Co6HfZr2Si6 in C2/m, -0.8% biaxial strain in the (001) plane by DFT-r2SCAN -> density of states within about 0.4 eV of the Fermi level 0.476 states/eV per atom, energy relative to the unstrained cell 2.310 meV/atom, mean in-plane stress, positive in tension -3.467 GPa